Computed values

formula; symmetry; case; functional; remark; highest Γ-point phonon frequency [1/cm]
Mg2CdHgSe4; Pm; -; DFT-PBEsol; without LO-TO splitting; 294
Ag4Au3; Immm, #71; ε = +3.6% along [010], all other strain components zero; MACE-MPA-0 (machine-learned potential); without LO-TO splitting; 121
Zn3BeTe4; P-43m, #215; +0.75% (111) biaxial strain; DFT-PBEsol; without LO-TO splitting; 428
GaZn2Ru; P63/mmc, #194; -; DFT-PBEsol; without LO-TO splitting; 272
VTa2TiC3; R3m, #160; -; SevenNet-0 (machine-learned potential); without LO-TO splitting; 636
LiS2; P21/c, #14; -; PET-MAD-S 1.6 (machine-learned potential); without LO-TO splitting; 590
Mg4SSe3; Pm-3m, #221; pressure: 12 GPa; DFT-PBEsol; without LO-TO splitting; 327
RbClF6; R-3m, #166; -; PET-MAD-S 1.6 (machine-learned potential); without LO-TO splitting; 585